Crystal & Space group & Case & Theory & Remark & Result \\
\hline
hydroxylated monoclinic ZrO2(-111), with 4.5 bridging OH per nm² & - & C atom (bonded to 2 C and S) of intact adsorbed PhSH, coverage 0.75 per nm² & r2SCAN ΔSCF on r2SCAN+rVV10 geometries & its lab check passed, but had no case like this; at best metastable, as a reacted form is lower & E$_{B}$(C 1s) (adsorbate-free surface E$_{vac}$ = 0, calibrated to one experimental line) 290.51 eV \\
h-boron nitride & - & nearest-neighbor Be$_{\mathrm{B}}$–C$_{\mathrm{N}}$ pair, at the measured lattice, charge 0, spin 1, about C2v symmetry, nucleus: B with 3 N at 1.44 to 1.45 Å, 3.74 Å from the atom with the most spin, mean of 2 alike & r2SCAN on HSE06 geometries & the ground state is unsure & boron-11 quadrupole coupling constant (QCC) 3.73 MHz; spin density integrated over the atom's Voronoi cell 0.009 electrons \\
α-quartz SiO$_{2}$(10$\bar{1}$0) with a vicinal silanol density of 7.6 nm⁻² & - & etch step (*O)3SiF + HF(g) + HF(g) → (*O)2SiF2 + *OH + HF(g) (HF breaking the Si-O back bond, with a second HF as the proton's relay), 1.31 nm² cell & r2SCAN+rVV10 & the reference surface relaxed to a lower form & highest occupied level of the slab relative to the vacuum level before reaction -8.17 eV; E$_{LUMO}$ − E$_{vac}$ of the slab before reaction -1.95 eV; outward dipole moment of the cell at the TS relative to the unreacted surface -0.07 e Å \\
reaction Mo(cyclo[CCHCHCHCH])(Cp)* → Mo(Cp)* + cyclo[CCHCHCHCH]* on Si-terminated tetragonal MoSi2(112) & - & - & harmonic transition-state theory on r2SCAN+rVV10//rev-vdW-DF2 & the same calculation in rev-vdW-DF2 missed its lab check on barriers; an adsorbate's ring lies on the surface, and has nearly left its metal & log10 of the forward rate coefficient in s⁻¹ at 200 °C 7.9; log10 of the forward rate coefficient in s⁻¹ at 300 °C 9.0; log10 of the forward rate coefficient in s⁻¹ at 400 °C 9.7 \\
wurtzite gallium mononitride & P6$_{3}$mc & nearest-neighbor In$_{\mathrm{Ga}}$–V$_{\mathrm{Ga}}$ pair, charge 0, spin 3/2, about Cs symmetry, nucleus: Ga with 4 N at 1.92 to 1.95 Å, 5.2 Å from the atom with the most spin, mean of 2 alike & DD-PBE0 on HSE06 geometries & - & e²qQ/h for ⁶⁹Ga 10.4 MHz; spin density integrated over the atom's Voronoi cell -0.005 electrons \\
bare (110) face of GaAs & - & N atom (bonded to 2 C and Sn; one of 2 alike) of intact adsorbed Sn(NMe2)4, coverage 0.74 per nm² & HSE06 ΔSCF on r2SCAN+rVV10 geometries & not checked against measurements; partly dissociated, with a bond stretched by over 18% & XPS chemical shift of N 1s relative to nitrogen bonded to 2 C and Sn in gaseous tetrakis(dimethylamino)tin -0.95 eV \\
Ru(tmm)(CO)3 adsorbed on Al/Ru-terminated RuAl(110) & - & tmm: trimethylenemethane & rev-vdW-DF2 & this method missed its lab check on binding energies; a pose with a barely broken bond is lower; some starts fell apart, so it may be short-lived & G$_{ads}$ (harmonic), 10 Pa, 200 °C -1.64 eV; G$_{ads}$ (harmonic), 10 Pa, 300 °C -1.33 eV; G$_{ads}$ (harmonic), 10 Pa, 400 °C -1.03 eV \\
YAG (yttrium aluminium garnet) & - & Se$_{\mathrm{O}}$ & r2SCAN with HSE06 band edges & an unsure finite-size correction; the host's gap may be too narrow & (+4/+2) thermodynamic transition level above the valence band edge 1.88 eV; (+4/+2) thermodynamic transition level below the conduction band edge 4.37 eV \\
bare (100) face of TiN & - & C atom (in C2H5; bonded to 3 H and C) of the adsorbed product of the step AlEt3 → AlEt2* + Et*, coverage 0.86 per nm² & RPBE ΔSCF on r2SCAN+rVV10 geometries & its lab check passed, but had no case like this; the product may have lower forms & C 1s binding energy (referenced to the Fermi level, calibrated to one measured line) 285.00 eV \\
NH$_{3}$-promoted aqueous hydrolysis of the Si-Si bond of Si(SiH$_{3}$)$_{3}$-SiH$_{3}$ (Si cluster model) & - & 3 further explicit waters, etchant at 1 mol/L, an alternative to the lowest path found, associative path & ωB97M-V/SMD//B3LYP-D4 & this method missed its lab check & activation free energy at 25 °C (largest rise from the reactants or any earlier minimum) 113.1 kJ/mol \\
4H-carborundum & - & Se$_{\mathrm{C}}$, 4H polytype, charge +1, spin 1/2, on the hexagonal site of C, about Cs symmetry & PBEsol on HSE06 geometries & - & total carbon spin population 0.29 electrons; total selenium spin population 0.02 electrons; total silicon spin population 0.69 electrons \\
amorphous In-Ga-Zn oxide (In:Ga:Zn = 3:1:1) & - & O atom (bonded to 3 In; 3.97 Å from the defect) at interstitial H (charge -1; as H on metal; nearest metals Zn at 1.6 Å, In at 2.3 Å, In at 2.6 Å, Zn at 3.7 Å and Ga at 3.7 Å) & r2SCAN & such values missed their lab check; a learned potential made the glass; usually not the lowest form at this charge; includes a lasting rearrangement of the glass & C_Q (e²qQ/h) of ¹⁷O 3.29 MHz; electric-field-gradient (EFG) asymmetry η 0.40 \\